Calculated properties

The (10-10) surface of La2Pd6Al (P-3m1, No. 164) (9.9 Å film) was studied in HSE12s, where its WF equals 3.12 eV.

alpha-TiPt was studied in DFT (PBEsol), where its E_f equals -0.95 eV/atom.